Computed values

Crystal; Space group; Case; Theory; Remark; Result
tetragonal AlInAg₂Se₄; I4̄, tetragonal; -; r2SCAN's bands fitted to HSE06's (with spin-orbit coupling); -; SOC-included HSE06 gap of the input bands 1.57 eV
tetragonal Zr₄MgN₅; I4/m, tetragonal; -; r2SCAN, from the Fermi surface; -; mean plasma energy ħω_p 5.74 eV
monoclinic Rb₅Sb₂P₂; C2/m, monoclinic; -; r²SCAN; -; magnetic moment per atom 0.00 Bohr magnetons per atom
cubic MoSc₃N₄; I4̄3m, cubic; -; G₀W₀@r2SCAN (with r2SCAN's spin-orbit coupling added); -; "computed minimum direct band gap (G0W0+SOC) 1.50 eV; computed energy of the minimum direct gap above Eg in G₀W₀ with SO coupling 0.00 eV"
SrCaMgBi2; Cmc21; -; r2SCAN+rVV10; -; "mass density 5.81 g/cm3; E_hull (compound itself excluded from the hull) -30 meV/atom; cohesion energy 3.18 eV atom⁻¹"
rhombohedral RuNb₄; R3̄m, rhombohedral; -; r²SCAN; -; volume per atom 17.0 Å^3/atom
monoclinic Pt₄KO₈; C2/m, monoclinic; -; Boltzmann equation in the hybrid HSE06; -; "relative weight of the Wigner coherence term in κ_lat at room temperature (BTE with the HSE06 hybrid functional) 1.49 %; average phonon linewidth-to-frequency ratio at room temperature from the Boltzmann transport equation with HSE06 0.88 %"
tetragonal Sn₂Ba₃; P4₃2₁2, tetragonal; -; r²SCAN; -; volume per atom 40.2 Å^3/atom
orthorhombic Ti₂Si₃; Fmmm, orthorhombic; (012) slab; r²SCAN; -; surface energy γ 1.58 J/m2
tetragonal Al₂SbP; I4̄2d, tetragonal; (110) slab; r2SCAN+rVV10; -; ionisation energy 5.50 eV
ilmenite-type calcium metastannate; -; -; r2SCANh; without LO-TO splitting; highest Γ-point phonon frequency 637 cm^-1
cubic Ni₆MnAs; Fm3̄m, cubic; (331) slab; r2SCAN+rVV10; -; surface energy γ 2.31 J/m2
orthorhombic PdMg₂Sr; Cmcm, orthorhombic; -; r²SCAN; -; r2SCAN electron-phonon resistivity at room temperature in the lowest-resistivity direction, including any SOC correction 11.74 uOhm cm
tetragonal Bi₃Ca₇O₂; I4/mmm, tetragonal; (101) slab; r2SCAN+rVV10; -; surface energy γ 0.66 J/m2
cubic Sc₂BaSe₄; Fd3̄m, cubic; -; r²SCAN; -; magnetic moment per atom 0.00 Bohr magnetons per atom
Ga2Te3; Cc; -; an optimally tuned hybrid (PBE-based); -; "tuned fraction of short-range exact exchange 31.0 %; position variance ⟨r²⟩ − ⟨r⟩² of the tuning Wannier function 3.35 Å²"